Simulation summary

- L12 Pd3Sn, -0.75% (111) biaxial strain: DFT-PBEsol strain energy per atom 1.687 meV/atom, avg. in-plane stress (+ = tension) -2.382 GPa
- ZrNbVN3 [P6322, hexagonal]: PBEsol+SOC electronic density of states near the Fermi level (within about 0.4 eV) 0.520 states/eV per atom, largest single-site spin moment (m_max) 0.630 μB, maximum magnitude of the site-projected orbital moment 0.020 μB
- Al6SbAs5 [Cm, monoclinic]: DFT-PBEsol lowest zone-center optical phonon frequency (negative if imaginary) 48.29 cm-1
- magnesium hafnate [R-3, rhombohedral]: MACE-MPA-0 (machine-learned potential) formation enthalpy -3.33 eV per atom